Computed values

DFT (r2SCAN) predicts that Pb2 Se4 Sn1 Zn1 (Pm, monoclinic) (with the lattice vectors of Pb<sub>2</sub>SnZnS<sub>4</sub>) has an average nearest-neighbour interatomic distance of 2.601 Å and an average distance from the Se site to the atoms in its nearest-neighbour shell of 2.653 Å. DFT (r2SCAN) predicts that Ge4 Si1 Sn1 (Imm2, orthorhombic) (at 1.5 gigapascals) has a volume of 23.7 Å³/atom. DFT (r2SCAN) gives Ga1 P1 S1 Se3 (P1, triclinic) a hole conductivity effective mass (directional harmonic mean) of 0.725 m₀, an isotropic shear modulus μ (Hill approximation) of 16.22 GPa, a polycrystalline Young's modulus (Hill) of 39.36 GPa, a ν (Hill average) of 0.213 and a longitudinal sound velocity v<sub>l</sub> (polycrystalline) of 3.347 km s⁻¹. HSE06+D3(BJ) gives TiSe3 (P21/m) (+3.6% shear strain between [010] and [100]) a calculated minimum direct band gap of 0.622 eV.